Computed values

Within TASK, C8H12S4 (P-1) (at 1 GPa) is found to have a theoretical lowest direct band-gap energy E_dir of 1.958 eV.